Task: estimate the DFT-PBEsol result for alpha-PtTi (remark: without LO-TO splitting).
Answer: maximum zone-center phonon frequency (no LO-TO splitting) 258 1/cm

Q: What does PET-OMAD-S (machine-learned potential) give for RhAsS (space group P213, no. 198)?
A: The incompressibility is 150 GPa.

Q: What does DFT-HSE06 give for LiRbTeF6 (space group P312, no. 149) (remark: doubtful)?
A: The directionally averaged hole effective mass (harmonic mean) is 6.562 mₑ.

Q: What does PBEsol+DMFT give for VInSbF6 (space group P3) (+2% biaxial strain in the (0001) plane, other dimensions held)?
A: The calculated band gap is 3.18 eV.

Q: What does DFT-HSE06 give for Mn3BeS4 (space group Cm, no. 8)?
A: The E_f is -1.13 eV per atom.

Task: estimate the DD-RSH-CAM result for TeOF2 (space group Pca21, no. 29).
Answer: calculated band gap 6.41 eV

Task: estimate the vdW-DF result for Cd2RuTa3 (space group P4/mmm, no. 123).
Answer: calculated band gap 0.00 eV

Task: estimate the PET-MAD-S 1.6 (machine-learned potential) result for Ag2CuCa3 (space group P4/mmm, no. 123).
Answer: mean atomic volume 23.9 Å³/atom